{"compound": "interstitial O in non-crystalline In-Zn oxide of metal ratio In:Zn = 1:5", "system": "O_a–O_b peroxo species when q = 0, r(O_a–Zn) = 2.05 Å, r(O_a–In) = 2.39 Å, r(O_b–Zn) = 2.03, 2.22 Å", "method": "HSE06", "remark": "a learned potential made the glass; not checked against measurements, and a related check on crystals missed; one site in one model", "E(0/2-) - E_VBM [eV]": 1.51}
{"compound": "amorphous In-Ga-O with In:Ga = 1:2", "system": "In atom (bonded to 5 O at 2.06 to 2.31 Å), defect-free, melt-quenched sample 2", "method": "HSE06 on r2SCAN geometries", "remark": "such values missed their lab check, which had only other elements; a learned potential made the glass", "indium-115 quadrupolar coupling C_Q [MHz]": 323}
{"compound": "Ta at the Σ11 (113)[1-10] STGB in bcc Mo", "system": "X_Mo substitutional at the GB, distance to GB plane 3.8 Å, one X atom per 0.99 nm²", "method": "r2SCAN", "remark": "this method missed its lab check", "E_seg vs. substitutional solute in bulk Mo (E_seg < 0: segregation favored) [eV]": 0.06}
{"compound": "the reaction Ru(PhEt)(chd)* + O* → Ru(PhEt)* + cyclo[CH(O)CH2CH2CHCHCH]* on Ru(0001) precovered with 7.5 O per nm²", "system": "1.59 nm² cell, PhEt: ethylbenzene, chd: 1,3-cyclohexadiene", "method": "harmonic transition-state theory on optB88-vdW//rev-vdW-DF2", "remark": "the same calculation in rev-vdW-DF2 missed its lab check on clean surfaces' barriers; only an estimate, as no saddle converged; may be too fast, as any rise to the separated fragments isn't counted", "log10 of the forward rate constant in site⁻¹ s⁻¹ at 200 °C and unit coverages": -6.3, "log10 of the forward rate constant in site⁻¹ s⁻¹ at 300 °C and unit coverages": -2.8, "log10 of the forward rate constant in site⁻¹ s⁻¹ at 400 °C and unit coverages": -0.3}
{"compound": "diamond cubic Si", "space_group": "Fd-3m", "system": "Zn on Si's site next to interstitial Ni, net spin 2 μB at charge 0 and 1 μB at charge -1", "method": "HISS", "remark": "the spin is unsure; from an extrapolated curve; such barriers missed their lab check, and real ones can be far lower", "classical barrier for electron capture at charge state 0 (configuration-coordinate diagram) [eV]": 0.73, "classical barrier to hole trapping by the defect in charge state -1, from configuration-coordinate curves [eV]": 1.19}
{"compound": "gas-phase ion-pair formation e⁻ + Cu(acac) → Cu⁺ + acac⁻ + e⁻", "system": "acac: acetylacetonato", "method": "ωB97M-V//ωB97X-D3(BJ)", "remark": "not checked against measurements", "Eth (thermochemical, 0 K) [eV]": 8.40}
{"compound": "180° ferroelectric domain wall lying in the (21-30) plane of wurtzite Zn0.667Mg0.333O", "system": "IDB* model, kink interval 2½ cells, step mechanism: kink motion, random configurations: 1, sites: 216", "method": "r2SCAN+rVV10", "monodomain lattice parameter a [Å]": 3.239, "c (single domain) [Å]": 5.157}
{"compound": "free pair of neutral titanium and yttrium atoms", "system": "lowest state found, referenced to the free atoms", "method": "scalar-relativistic MP2", "remark": "not checked against measurements; far from CCSD(T), as second order isn't enough", "potential energy of interaction with the atoms 1.4 Å apart [eV]": 18.70, "potential energy of interaction with the atoms 1.5 Å apart [eV]": 10.89, "potential energy of interaction with the atoms 1.6 Å apart [eV]": 5.788}